| crystal | space group | system | lab value | theory | result |
|---|---|---|---|---|---|
| MnAu3Zn2 | P4/mmm, tetragonal | - | - | r²SCAN + spin-orbit coupling | m_orb(Mn) for M ∥ c 0.003 Bohr magnetons; orbital magnetic moment of manganese with spins along the a axis -0.006 Bohr magnetons |
| MnCrO3 | P-1, triclinic | - | - | r²SCAN + spin-orbit coupling | manganese orbital moment m_orb for the [0.37 0.48 1] spin direction -0.002 Bohr magnetons; chromium orbital moment m_orb for the [0.37 0.48 1] spin direction -0.023 Bohr magnetons |
| TaMoIrPt | Pmmm, orthorhombic | - | - | r2SCAN | η of the EFG at Ta 0.63; Vzz at the Mo nucleus 3.53 ×10²¹ V/m²; η of the EFG at Mo 0.31 |
| ZrIrIn | Pnma | - | - | r2SCAN | Vzz at the Ir nucleus 24.6 ×10²¹ V/m²; η of the EFG at Ir 0.57 |
| NaLiHgBr4 | Imma, orthorhombic | - | - | r²SCAN+rVV10 | η of the EFG at Na 0.12; Vzz at the Li nucleus 0.03 ×10²¹ V/m² |
| RbNaPdAs | P21/m | - | - | r²SCAN+rVV10 | heat of formation -0.43 eV/atom |
| cubic LiI | - | - | zone-centre TO phonon = 144 cm⁻¹ (NaCl structure) | r²SCAN+D3 | TO phonon wavenumber at the Brillouin zone centre 146 1/cm |
| Mg2AuGa | P21/m, monoclinic | - | - | r2SCAN | Vzz at the Au nucleus 18.5 ×10²¹ V/m²; η of the EFG at Au 0.23; magnitude of the Au quadrupole coupling constant 245 MHz; highest nuclear quadrupole resonance frequency of gold 124 MHz |
| LaCuOTe | P4/nmm | - | - | HSE06 + spin-orbit coupling | thermoelectric power of the undoped crystal parallel to the a axis at 900 K 153 μV/K; thermopower S (undoped, c direction, 900 K) -1035 μV/K |
| Ge5As2Te8 | P-3m1, trigonal | electrons | - | HSE06 + spin-orbit coupling | Seebeck coefficient S at T = 600 K and doping concentration 1e+18 cm⁻³ 118 μV/K; Seebeck coefficient S at T = 600 K and doping concentration 1e+19 cm⁻³ -75 μV/K |
| Ni4Pt3 | R3, rhombohedral | - | - | r²SCAN + spin-orbit coupling | magnetic anisotropy constant K -0.68 MJ/m³; magnetocrystalline anisotropy energy -0.095 meV per magnetic atom |
| Tl2Fe3S4 | Ibam | - | - | HSE06 | calculated minimum direct band gap 1.78 eV; calculated electronic band gap Eg with SOC included 1.75 eV |
| SrAuZn2Si | I4mm | - | - | r2SCAN | magnitude of the Au quadrupole coupling constant 249 MHz; highest nuclear quadrupole resonance frequency of gold 125 MHz |
| Ti3MnRu2 | P4/mmm, tetragonal | - | - | r2SCAN | AFM ordering temperature (TN) 1200 K; bandwidth of spin-wave excitations 505 meV; maximum magnon velocity 34 km s⁻¹; velocity of the slowest spin waves 23 km s⁻¹ |
| CeCrOSe2 | C2/m, monoclinic | - | - | r2SCAN | average Bader volume per Ce atom 18.4 Å³; average Bader volume per Cr atom 10.4 Å³; average Bader volume per O atom 12.2 Å³; average Bader volume per Se atom 26.3 Å³ |
| Ba5Ga2As | I4/mcm, tetragonal | - | - | r2SCAN | Vzz at the Ga nucleus -4.32 ×10²¹ V/m²; η of the EFG at Ga 0.58; magnitude of the Ga quadrupole coupling constant 17.9 MHz; highest nuclear quadrupole resonance frequency of gallium 9.42 MHz |